First-principles data

When TaO$_{2}$I (#63) is calculated with HSE06+D3, the a-axis lattice constant is 3.836 Å, the b-axis lattice constant is 21.38 Å, the c is 3.770 Å, the crystallographic density D$_{x}$ is 7.302 g/cm³, the mean nearest-neighbour (NN) spacing is 2.203 Å and the average layer spacing d$_{avg}$ is 10.69 Å.
We ran MEAM (force field) on the (100) surface of Pt2Cu (Pnma) (7.6 Å film) and found that its specific surface energy is 2.08 J m-2.